Simulation summary

At the r²SCAN+rVV10 level, Ac₂Cs₃PrSe₆ in C2/m shows an energy separation between the two highest valence bands of 0.00 eV.
At the r²SCAN+rVV10 level, UOCl4 in I4/m shows an energy separation between the two highest valence bands of 0.07 eV.
At the r2SCAN level, NaClO₄·H₂O in C2/c shows an energy separation between the two highest valence bands of 0.00 eV.
At the r²SCAN+rVV10 level, PbSe₂Sr in P4/mmm shows an energy separation between the two highest valence bands of 1.10 eV.
At the r2SCAN level, PRuSb in Pmn2₁ shows an energy separation between the two highest valence bands of 0.69 eV.
At the r²SCAN+rVV10 level, ClLaS in P4/nmm shows an energy separation between the two highest valence bands of 0.00 eV.
According to r²SCAN+rVV10, Cl₅Sn₂Tl in I4/mcm has an energy separation between the two highest valence bands of 0.05 eV.
According to r2SCAN, O₁₂Rh₂S₃ in R3̄ has an energy separation between the two highest valence bands of 0.01 eV.
According to r2SCAN, Ta2Rh2InSb in I-42d has an energy separation between the two highest valence bands of 0.00 eV.
According to r2SCAN, CuNd₃S₇Sn in P6₃ has an energy separation between the two highest valence bands of 0.00 eV.
According to r2SCAN, BaF₄Mg in Cmcm has an energy separation between the two highest valence bands of 0.00 eV.
According to r²SCAN+rVV10, RbAcSeS in R3m has an energy separation between the two highest valence bands of 0.00 eV.
At the r²SCAN+rVV10 level, Br₅Pb₂Tl in I4/mcm shows an energy separation between the two highest valence bands of 0.01 eV.
At the r²SCAN+rVV10 level, C₁₂H₃₆AlCl₃O₆S₆ in R3̄ shows an energy separation between the two highest valence bands of 0.00 eV.
According to r²SCAN+rVV10, Ag₂Cl₆PdSr in P1 has an energy separation between the two highest valence bands of 0.09 eV.
According to r2SCAN, Ag₃F₆Y in R3̄c has an energy separation between the two highest valence bands of 0.00 eV.